Computed values

Q: What does DFT-PBEsol give for the (001) surface of CdBiS2Cl (Pnma) (6.3 Å film)?
A: The mean nearest-neighbor separation is 2.594 angstrom, the extent of the slab's atomic coordinates along the surface normal is 4.846 angstrom and the smallest interatomic separation is 2.519 angstrom.

Task: estimate the DFT-PBEsol result for the (10-10) surface of hcp La (P63/mmc) (9.5 Å film).
Answer: mean nearest-neighbor separation 3.556 angstrom, extent of the slab's atomic coordinates along the surface normal 7.220 angstrom and smallest interatomic separation 3.552 angstrom

Task: estimate the PBE+D3(BJ) result for a nanosheet of STaTe (R3m, #160) (1-layer).
Answer: mean nearest-neighbor separation 2.578 angstrom, distance between the outermost atomic planes 3.363 angstrom and cell length a 3.495 angstrom

Task: estimate the DFT-PBEsol result for the Mo₅W₂(001) surface (C2/m, #12) (5.2 Å slab).
Answer: mean nearest-neighbor separation 2.553 angstrom, extent of the slab's atomic coordinates along the surface normal 4.113 angstrom and smallest interatomic separation 2.543 angstrom